DFT results

r²SCAN run on B₂Fe₅MnSc₂ (space group P4/mbm) finished: n(B 2p) per atom summed over filled states = 2.8, occupied B 2p band center relative to the Fermi level = -3.70 eV
r²SCAN+rVV10 run on Ag₃HfTe₄Tl (space group P4̄3m) finished: energy above the hull (EAH) = 118 meV atom⁻¹, cohesive energy per atom = 3.50 eV per atom, crystal density = 6.53 g/cm³, ΔH_f (incl. SOC) = -0.309 eV per atom
r²SCAN run on Li2BaZrF8 (space group I-4) finished: splitting of the top two valence bands = 0.00 eV
r²SCAN + SOC run on FKNb₂O₆Sr (space group Immm) finished: r²SCAN energy gap with spin-orbit interaction = 2.41 eV
r²SCAN run on CrFeKS₃ (space group P2₁/m) finished: μ_0M = 0.093 T, spin polarization P at the Fermi energy = -100 %
r²SCAN run on AgAl₆La (space group P4/mmm) finished: real relative permittivity (n² − k²) at 633 nm = 3.8, ε″(633 nm) = 25
r²SCAN+U run on Al₂O₆VZn (space group C2/c) finished: average electron effective mass = 5.10 m0
r²SCAN+rVV10 run on BaMgOSr₂ (space group P4/mmm) finished: magnitude of the Sr quadrupole coupling constant = 76.7 MHz, frequency of the uppermost Sr NQR line = 12.8 MHz, main component V_zz of the EFG tensor at Mg = -1.64 ×10²¹ V/m², electric field gradient asymmetry η at the magnesium nucleus = 0.00, magnitude of the Mg quadrupole coupling constant = 7.91 MHz, frequency of the uppermost Mg NQR line = 2.37 MHz